Simulation summary

[rev-vdW-DF2] bare Ir(111) surface, band of the bend of CH bonded to two C and Ir (mixed with the bend of CH bonded to two C and Pt; C-C stretch of CH bonded to two C and Pt; the highest in wavenumber of 6 such; one mode per cell) at the reacting site after the step Pt(MeCp)Me3 → Pt(MeCp)Me2* + Me*, simulation cell of 1.0 nm² (remark: such values missed their lab check in r2SCAN+rVV10; other bonds also changed, which the equation doesn't show; the product may have lower forms): harmonic frequency = 1244 cm-1
[r²SCAN molecular dynamics] reconstructed a-Al₂O₃ surface with F, one impact of a neutral 15 eV Ar atom, 0° incidence (along the normal), aimed 0.1 Å from the top Al atom, passing an F 1.3 Å above the top at 0.84 Å and an Al at the top at 0.10 Å, slab temperature 0 K (remark: not checked against measurements; one trajectory, not a mean; a learned potential made the glass): number of the slab's bonds left broken between the atoms that remain, after relaxing = 2, post-relaxation number of new bonds between the remaining slab atoms = 2
[ωB97M-V//ωB97X-D3(BJ)] gaseous AlMe2(NC4H8), name: dimethyl(pyrrolidino)aluminium: N 2p component of the MO emptied upon vertical ionization = 71 %, H 1s component of the MO emptied upon vertical ionization = 13 %, C 2p component of the MO emptied upon vertical ionization = 7 %, Al 3p component of the MO emptied upon vertical ionization = 6 %, rms radius of the hole orbital for vertical ionization = 1.5 Å
[rev-vdW-DF2 with spin-orbit coupling] a 5-layer stack of InSe in AbbA BccB AbbA BccB CaaC stacking, sites lettered from the bottom, anions in capitals (remark: not checked against measurements): site-averaged electrostatic potential difference φ_2 − φ_1 (layers indexed bottom to top) = 11.7 mV, site-averaged electrostatic potential difference φ_3 − φ_2 (layers indexed bottom to top) = 16.6 mV, site-averaged electrostatic potential difference φ_4 − φ_3 (layers indexed bottom to top) = -11.3 mV, site-averaged electrostatic potential difference φ_5 − φ_4 (layers indexed bottom to top) = -30.1 mV
[rev-vdW-DF2] bare Ru(0001) surface, band of the antisymmetric Mo-F stretch of F bonded to Mo and Ru (the higher in wavenumber of 2 such; one mode per cell) at the reacting site after the step MoF6 → MoF5* + F*, simulation cell of 1.0 nm² (remark: not checked against measurements; the product may have lower forms): infrared intensity per cell for polarization perpendicular to the surface = 0.0 km/mol
[RPBE-D3(0) on r²SCAN+rVV10 geometries] one O atom on free-standing monolayer h-BN with a four-atom hole (one N and its three neighbours) (remark: barely checked against measurements; bonds of the sheet break open): deepest-site energy referenced to half the gas-phase O₂ energy, negative if favorable = -1.67 eV, relative stability vs an adatom on the pristine sheet at the deepest site (negative = more stable) = -2.95 eV
[r²SCAN+rVV10 with HSE06 band edges] galena (PbS), B-on-S substitution (remark: this method missed its lab check on levels): zero-phonon line for electron capture in charge state -2 = 0.50 eV, lattice relaxation energy for electron capture by the -2 charge state = 0.18 eV, average phonon energy for electron capture in charge state -2 = 16 meV, lower bound on the HR factor for electron capture at charge -2 = 10.7, classical barrier for nonradiative electron capture in the -2 charge state = 0.15 eV, emission FWHM at 300 K for electron capture in charge state -2 = 0.23 eV
[DFT-r2SCAN] HfZrO4 in Pc, Ga on Hf's site next to La on Zr's site, polar orthorhombic phase, Hf and Zr in alternate (001) planes, charge -2: net Bader charge of one oxygen atom located 3.9 Å from the centre of the defect = -1.33 e, net Bader charge of one oxygen atom located 4.1 Å from the centre of the defect = -1.34 e, net Bader charge of one zirconium atom located 4.7 Å from the centre of the defect = 2.67 e
[r²SCAN+rVV10] α-cristobalite SiO₂(101) surface with 4.9 single silanol groups per nm², band of the bend of OH bonded to Hf and Si (the lower in wavenumber of 2 such; one mode per cell) at the reacting site before the step Hf-O-H* + InMe3 → Hf-O-InMe2* + CH4 (earlier: HfCl4 binds at O-H and loses Cl as HCl, then H2O replaces the grafted group's Cl with OH, releasing HCl (three times)), simulation cell of 1.6 nm² (remark: not checked against measurements; less sure, as it couples to atoms that were held): infrared intensity per cell for polarization perpendicular to the surface = 16 km/mol
[r²SCAN+rVV10] hydroxylated wurtzite ZnO(0001), with 5.6 bridging OH per nm², reaction O-SnMe(NMe2)2* + H2O → O-SnMe(NMe2)(OH)* + HNMe2 (co-reactant's ligand exchange; following O-H* + SnMe(NMe2)3 → O-SnMe(NMe2)2* + HNMe2; the grafted Sn is bonded to one O and one OH of the surface), 1.08 nm² cell (remark: not checked against measurements; the polar slab has an unscreened field; the reference surface relaxed to a lower form; the surface rearranged as it relaxed): ΔE_ads before reaction (negative if bound) = -1.34 eV, E(separated products) − E(separated reactants) = -0.78 eV, pre-desorption reaction energy, from separated reactants to adsorbed products = -1.32 eV, desorption energy of the gaseous product = 0.54 eV
[DFT-r2SCAN] amorphous In-Ga oxide (In:Ga = 1:1), O atom (bonded to 1 In and 2 Ga; 3.72 Å from the defect) at an O vacancy (charge +2; the missing O was bonded to 1 In and 2 Ga; nearest metals Ga at 2.2 Å, Ga at 2.3 Å, In at 2.5 Å, Ga at 2.8 Å and Ga at 3.6 Å) (remark: not checked against measurements; a learned potential made the glass; without the cell's charged background, about 0.2 eV higher per unit of positive charge; with the core hole its sign may differ): ΔE_B(O 1s, initial state) with respect to the pristine-film O average = 0.24 eV, O 1s binding energy shift in the initial-state approximation, relative to the same atom without the defect = 0.00 eV
[r²SCAN on HSE06 geometries] β-Si₃N₄ in P6₃/m, No. 176, defect pair of a C-on-N substitution and antisite Si on the N sublattice, charge +1, spin 1/2, on the N site with 3 Si at a mean 1.73 Å and the N site with 3 Si at a mean 1.73 Å, about C1 symmetry, nucleus: Si with 3 N at 1.70 to 1.72 Å and 1 Si at 2.21 Å, 2.21 Å from the atom with the most spin (remark: this charge is never the stable one; the isotropic part lacks core polarization): ²⁹Si Fermi contact term = -26.9 MHz, ²⁹Si dipolar hyperfine coupling T (A∥ = a_iso + 2T) = -4.91 MHz
[DFT-r2SCAN] amorphous In-Zn oxide (In:Zn = 5:1), O atom (bonded to 4 In; 3.85 Å from the defect) at interstitial H (charge -1; as a hydroxyl; nearest metals Zn at 2.2 Å, In at 2.4 Å, In at 2.5 Å, In at 2.7 Å and In at 3.1 Å) (remark: not checked against measurements; a learned potential made the glass; the structure isn't a minimum in HSE06; it may ionize in a larger cell; metals trap two of the electrons, and in HSE06 such forms are almost never as stable as charge +1; includes a lasting rearrangement of the glass; without the cell's charged background, about 0.2 eV higher per unit of positive charge; with the core hole its sign may differ): ΔE_B(O 1s, initial state) with respect to the pristine-film O average = -0.57 eV, O 1s binding energy shift in the initial-state approximation, relative to the same atom without the defect = -0.48 eV
[DD-PBE0 on HSE06 geometries] 4H-SiC in P63mc, Ga on Si's site next to Ti on Si's site, 4H polytype, charge 0, spin 1/2, on the hexagonal site of Si and the quasi-cubic site of Si, about Cs symmetry, nucleus: Ga with 4 C at 1.98 to 2.05 Å, part of the defect, 2.02 Å from the atom with the most spin (remark: probably depends on the cell's size; the isotropic part lacks core polarization): A_iso(⁶⁹Ga) = -97.4 MHz, axial hyperfine coupling constant b of ⁶⁹Ga (with A∥ = a + 2b) = 21.5 MHz
[rev-vdW-DF2] parallel bilayer GeI₂ with AbC BcA stacking, atomic planes listed from the bottom, A/B/C for anions and a/b/c for cations (remark: not checked against measurements): valence band maximum with respect to the top-surface vacuum level = -5.979 eV, E_C − E_vac,top = -3.943 eV
[DFT-r2SCAN] InAs (F-43m) with a substitutional tin concentration of 1.1×10²¹ cm⁻³ (6.25% of the arsenic sublattice), without spin-orbit coupling, r2SCAN+rVV10 cell size and shape kept as before doping, periodically spaced neutral dopants (remark: not checked against measurements): Fermi level penetration into the valence band (rigid bands of the pure host, same hole density) = 0.282 eV, Fermi-level DOS of the undoped crystal in the rigid-band approximation (RBA) at the same hole density p = 6.3e+21 per eV per cm³
[DFT-PBEsol] Ge diffusion along the Cu(111)/N-terminated TiN(111) coincidence interface, lattices matched 4:3 by surface cells, in-plane rotation 30°, TiN lattice strained to fit by -2.4% and -2.4% (remark: the same calculation in r2SCAN missed its lab check; an idealized interface): energy of substitutional Ge above the most favourable Ge configuration there = 0.00 eV, energy of the Ge–vacancy pair on the Cu lattice sites above the Ge ground-state configuration there = 0.21 eV
[r²SCAN-D4/SMD//B3LYP-D4 with no outer waters and a literature proton hydration energy] the aqueous equilibrium [Sn(SO4)(H2O)3] ⇌ [Sn(SO4)(OH)(H2O)2]⁻ + H⁺, ligand, in any protonation state: sulfate (remark: the same calculation in ωB97M-V/SMD missed its lab check; the method's mean absolute error on like measurements is 4.0 log units): ionisation constant pKa at 25 °C = 4.4
[DFT-r2SCAN] Mo Σ5 (001) twist GB (bcc) with Au, one impurity atom per 0.99 nm² (remark: this method missed its lab check): ΔE_seg for the most stable segregation site, bulk Mo substitutional reference (negative = attractive) = -1.24 eV
[CCSD(T)//ωB97X-D3(BJ)] gas-phase ion-pair formation e⁻ + Zr(OMe)4 → Zr(OMe)3⁺ + OCH3⁻ + e⁻ (remark: not checked against measurements): thermodynamic energy threshold E_thr at 0 K = 9.28 eV
[HISS + transition-state theory with a kT/h prefactor] a Si dangling bond (backed by two Si and one O) near the interface of SiO2 on Si(001) (model 3), 0.7 Å into the Si from interface 2, total charge 0, reaction: Si-H + H′2 → Si-H′ + HH′ (remark: one path at one site in one model; the same calculation in HSE06 missed its lab check): decadic logarithm of the forward rate constant in 1/s, corrected for zero-point energy, at 125 °C = -7.1, decadic logarithm of the forward rate constant in 1/s, corrected for zero-point energy, at 400 °C = 1.3
[TASK] magnesium substituting for indium near the interface of amorphous HfO₂ on amorphous In₃GaZn₂O₈, interface 2, depth 1.1 Å into a-In₃GaZn₂O₈, 6 oxygen neighbors (remark: one site in one model; the glass itself may hold the carrier; involves a charge at which the stack's own anions bond to each other; not converged with the cell's size; the same calculation in HSE06 missed its lab check): Fermi level above the amorphous In₃GaZn₂O₈ VBM at which charge states +1 and -1 have equal formation energy = 0.17 eV
[DFT-r2SCAN] amorphous indium gallium zinc oxide with an atomic ratio of In:Ga:Zn = 2:1:3, O atom (bonded to 2 Ga and 1 Zn; 3.94 Å from the defect) at an O vacancy holding one H (charge -1; as H on metal; the missing O was bonded to 2 In and 2 Zn; nearest metals Zn at 1.5 Å, In at 1.7 Å, Zn at 2.1 Å, In at 2.5 Å and In at 3.5 Å) (remark: not checked against measurements; a learned potential made the glass; it may ionize in a larger cell; metals trap two of the electrons, and in HSE06 such forms are almost never as stable as charge +1; without the cell's charged background, about 0.2 eV higher per unit of positive charge; with the core hole its sign may differ): ΔE_B(O 1s, initial state) with respect to the pristine-film O average = 0.28 eV, O 1s binding energy shift in the initial-state approximation, relative to the same atom without the defect = 0.01 eV
[DFT-HSE06] rutile MgF₂ in P4₂/mnm, No. 136, Ir-on-Mg substitution (remark: spin-orbit coupling matters here, and is left out; less sure for a partly filled d or f shell; the host's gap may be too narrow): E(+1/+2) - E_VBM = 1.80 eV, E_CBM - E(+1/+2) = 7.67 eV, E(0/+1) - E_VBM = 5.76 eV, E_CBM - E(0/+1) = 3.70 eV, E(-1/0) - E_VBM = 7.65 eV, E_CBM - E(-1/0) = 1.82 eV